According to r2SCAN, InSc<sub>4</sub>N<sub>5</sub> (space group #166) has a lowest ω<sub>opt</sub>(Γ) (< 0 if imaginary) of 101.6 cm^-1.

At the PET-OMAD-S+D3(BJ) (machine-learned potential) level, W<sub>2</sub>InCuO<sub>8</sub> (space group #3) shows a lowest ω<sub>opt</sub>(Γ) (< 0 if imaginary) of 85.94 cm^-1.

At the PET-OMat-S (machine-learned potential) level, Nb<sub>2</sub>Ti<sub>2</sub>ZrN<sub>5</sub> (space group #160) shows a lowest ω<sub>opt</sub>(Γ) (< 0 if imaginary) of 98.56 cm^-1.

At the PET-OMat-S+D3(BJ) (machine-learned potential) level, CuScTe<sub>2</sub> (space group #156) shows a lowest ω<sub>opt</sub>(Γ) (< 0 if imaginary) of 70.03 cm^-1.

At the MACE-MPA-0 (machine-learned potential) level, MnPdCo<sub>2</sub> (space group #11) shows a lowest ω<sub>opt</sub>(Γ) (< 0 if imaginary) of 86.27 cm^-1.

At the revPBE level, SnSiS<sub>4</sub> (space group #216) shows a lowest ω<sub>opt</sub>(Γ) (< 0 if imaginary) of -151.9 cm^-1.

At the PET-OMAD-S (machine-learned potential) level, SnGe (space group F-43m) (+3% biaxial strain in the (001) plane) shows a lowest ω<sub>opt</sub>(Γ) (< 0 if imaginary) of 215.6 cm^-1.

According to Tersoff (force field), Ge<sub>2</sub>Si (space group #119) (+2% (001) biaxial strain, out-of-plane dimension fixed) has a lowest ω<sub>opt</sub>(Γ) (< 0 if imaginary) of 133.7 cm^-1.

At the PBEsol level, WTi (space group #65) (+2% (001) biaxial strain) shows a lowest ω<sub>opt</sub>(Γ) (< 0 if imaginary) of 152.0 cm^-1.

According to LDA, 3R-InSe has a lowest ω<sub>opt</sub>(Γ) (< 0 if imaginary) of 39.24 cm^-1.

According to r2SCAN, InAlO3 (space group R3c) (on the lattice of GaAlO3) has a lowest ω<sub>opt</sub>(Γ) (< 0 if imaginary) of 163.0 cm^-1.

According to PBEsol, Cd1 O3 S1 Zn3 (space group Pm, #6) (+1.5% biaxial strain parallel to (001)) has a lowest ω<sub>opt</sub>(Γ) (< 0 if imaginary) of 40.61 cm^-1.

At the PBEsol level, AlGa<sub>2</sub>As<sub>3</sub> (space group #44) (+2% (001) biaxial strain) shows a lowest ω<sub>opt</sub>(Γ) (< 0 if imaginary) of 76.48 cm^-1.

According to PBEsol, GaSb (space group #123) (fixed AlSb cell) has a lowest ω<sub>opt</sub>(Γ) (< 0 if imaginary) of 86.76 cm^-1.

At the SevenNet-0 (machine-learned potential) level, CaMgAsCl (space group Pmm2) shows a lowest ω<sub>opt</sub>(Γ) (< 0 if imaginary) of 69.44 cm^-1.

At the PBE level, Al<sub>3</sub>Ni<sub>2</sub> (space group #164) (fixed Pt<sub>2</sub>Al<sub>3</sub> cell) shows a lowest ω<sub>opt</sub>(Γ) (< 0 if imaginary) of 140.2 cm^-1.

At the PET-OMat-S (machine-learned potential) level, ZnCdSSe (space group #156) shows a lowest ω<sub>opt</sub>(Γ) (< 0 if imaginary) of 48.56 cm^-1.

At the r²SCAN+rVV10 level, alpha-MoTe<sub>2</sub> (+2% (0001) biaxial strain) shows a lowest ω<sub>opt</sub>(Γ) (< 0 if imaginary) of 23.13 cm^-1.

At the PET-OMat-S (machine-learned potential) level, In7GaNSb7 (space group Cm) shows a lowest ω<sub>opt</sub>(Γ) (< 0 if imaginary) of 22.12 cm^-1.

At the AM05 level, SnSi7 (space group P-43m) (+0.5% biaxial strain in the (001) plane) shows a lowest ω<sub>opt</sub>(Γ) (< 0 if imaginary) of 93.20 cm^-1.

At the MACE-MPA-0 (machine-learned potential) level, Zn<sub>3</sub>CuO<sub>4</sub> (space group #38) shows a lowest ω<sub>opt</sub>(Γ) (< 0 if imaginary) of 73.39 cm^-1.

According to PBE, B32 AlLi (+1% (111) biaxial strain) has a lowest ω<sub>opt</sub>(Γ) (< 0 if imaginary) of 261.4 cm^-1.

At the PET-OMat-S (machine-learned potential) level, SnAl2 (space group P6222) shows a lowest ω<sub>opt</sub>(Γ) (< 0 if imaginary) of 18.59 cm^-1.

According to PET-OMat-S (machine-learned potential), CdO (space group #225) (-0.8% [110] uniaxial strain) has a lowest ω<sub>opt</sub>(Γ) (< 0 if imaginary) of 222.5 cm^-1.

At the MACE-MPA-0 (machine-learned potential) level, SnTiSrBaO<sub>6</sub> (space group #216) shows a lowest ω<sub>opt</sub>(Γ) (< 0 if imaginary) of -65.71 cm^-1.

According to PET-OMat-S (machine-learned potential), Al<sub>2</sub>Ga<sub>3</sub>InN<sub>6</sub> (space group #115) (-2.25% (110) biaxial strain, out-of-plane dimension fixed) has a lowest ω<sub>opt</sub>(Γ) (< 0 if imaginary) of 91.77 cm^-1.

According to MACE-MPA-0 (machine-learned potential), Mn<sub>5</sub>S<sub>4</sub>Se (space group #8) has a lowest ω<sub>opt</sub>(Γ) (< 0 if imaginary) of 49.35 cm^-1.

According to MACE-MPA-0 (machine-learned potential), CuCl (space group #141) has a lowest ω<sub>opt</sub>(Γ) (< 0 if imaginary) of -64.69 cm^-1.

At the r²SCAN+rVV10 level, PtSeTe (space group #156) (at 1.5 gigapascals) shows a lowest ω<sub>opt</sub>(Γ) (< 0 if imaginary) of 130.4 cm^-1.

According to r2SCAN, Pb<sub>3</sub>Ba (space group #221) has a lowest ω<sub>opt</sub>(Γ) (< 0 if imaginary) of -57.87 cm^-1.

At the bond-order (force field) level, Cd<sub>2</sub>SeTe (space group #156) (-1.6% (0001) biaxial strain) shows a lowest ω<sub>opt</sub>(Γ) (< 0 if imaginary) of 55.08 cm^-1.

According to PET-OMat-S (machine-learned potential), Ag<sub>2</sub>K<sub>2</sub>SeTe (space group #99) (-1% (001) biaxial strain) has a lowest ω<sub>opt</sub>(Γ) (< 0 if imaginary) of 26.96 cm^-1.